r2SCAN+rVV10//rev-vdW-DF2 predicts that the bond scission of adsorbed CH2CH that gives CH2C* and H* on cobalt (0001) (remark: the same calculation in rev-vdW-DF2 missed its lab check) has an activation barrier from the adsorbed reactant of 0.42 eV.

HSE06 on r2SCAN geometries gives an O atom (bonded to 3 Ga; 2.90 Å from the defect) at an O vacancy (charge +2; the missing O was bonded to 2 Ga and 1 Zn; nearest metals Zn at 2.1 Å, Ga at 2.7 Å, Ga at 2.9 Å, Ga at 3.3 Å and Ga at 3.3 Å) in amorphous In-Ga-Zn oxide (In:Ga:Zn = 1:2:1) (remark: such values missed their lab check; a learned potential made the glass; includes a lasting rearrangement of the glass) a quadrupole coupling C_Q of ¹⁷O of 4.62 MHz.